triclinic Li3MgNbO5 in No. 2 was studied in r2SCAN, where its net magnetic moment μ equals 0.0 μB per atom.

Within PBEsol, orthorhombic SmThGe2 in No. 63 is found to have a heat of formation of -0.8 eV/atom.

orthorhombic TaNi2Pd in No. 59 was studied in r2SCAN, where its net magnetic moment μ equals 0.0 μB per atom.

CuAl2-type Ta2Ni in No. 140 was studied in r2SCAN, where its D_calc equals 15.06 g/cm3, its E_hull (compound itself excluded from the hull) equals -58 meV per atom, its cohesion energy equals 7.11 eV/atom and its D(EF) equals 0.85 per eV per atom.

Within r2SCAN+rVV10, tetragonal CsRh4Ge3 in No. 123 is found to have a heat of formation of -0.4 eV/atom.

rhombohedral TlSnF3 in No. 161 was studied in DD-RSH-CAM with spin-orbit coupling, where its calculated E_gap equals 5.3 eV.

Within HSE06, monoclinic Al5O6(AsO4) in No. 10 is found to have a calculated E_gap of 5.3 eV.

orthorhombic HfRh in No. 63 was studied in r2SCAN, where its bulk modulus B equals 184 GPa.